First-principles data

(101) surface of α-cristobalite SiO2 with 4.9 Q³ silanols per nm², reaction O-SiH(OH)2* + H2O → O-Si(OH)3* + H2 (co-reactant's ligand exchange; following O-H* + SiH(NMe2)3 → O-SiH(NMe2)2* + HNMe2 and then O-SiH(NMe2)2* + H2O → O-SiH(NMe2)(OH)* + HNMe2 and then O-SiH(NMe2)(OH)* + H2O → O-SiH(OH)2* + HNMe2; the grafted Si is bonded to one O of the surface), computational cell spanning 1.63 nm^2
functional: r²SCAN+rVV10
remark: not checked against measurements
adsorption energy E_ads of the reactant (negative = exothermic): -0.77 eV
energy of reaction ΔE_r (reactants and products both separated): -0.91 eV
overall reaction energy at the most favourable site found (isolated reactants → isolated products): -1.07 eV
ΔE (separated reactants → adsorbed products, before desorption): -1.01 eV
desorption energy of the gas-phase product: 0.10 eV

amorphous Si3N4 substrate covered with NH2 at 4.3 per nm² and NH at 4.3 per nm², etch step (*N)3Si(NH2) + HF(g) → (*N)2SiF(NH2) + *NH (HF breaking the Si-N back bond, with a neighbouring group of the surface as the proton's relay), at the silicon atom originally bound to nitrogen at 1.72, 1.75, 1.77 and 1.77 Å, with the 1.77 Å bond being cleaved, 1.16 nm² slab model
functional: RPBE//r²SCAN+rVV10
remark: not checked against measurements; one patch of a glass that a learned potential made; one site of one small amorphous model; the surface is metastable, as it has a lower form
adsorption energy E_ads before reaction (negative = exothermic): -0.64 eV
energy change on forming the product from the separated reactants at the most favourable site identified: -0.64 eV

Si(100)-(2×1), with one H on each dimer atom, etch step (*Si)2(*SiH)SiH + HCl(g) → (*Si)2SiHCl + *SiH2 (HCl breaking the Si-Si dimer bond; biaxially strained by +2%), 1.23 nm² cell
functional: HSE06-D3(BJ)//r²SCAN+rVV10 with a CCSD(T) cluster correction
remark: not checked against measurements
adsorption energy E_ads before reaction (negative = exothermic): -0.20 eV

H-covered Ge(110) with one adatom bound to each topmost Ge, etch step (*Ge)(*GeH)2GeF + H2O(g) → (*GeH)2GeF(OH) + *GeH (H2O breaking the Ge-Ge back bond), lateral cell size: 1.36 nm²
functional: r²SCAN+rVV10
remark: not checked against measurements
adsorption energy E_ads before reaction (negative = exothermic): -0.32 eV
reaction energy from separated reactants to product: 0.27 eV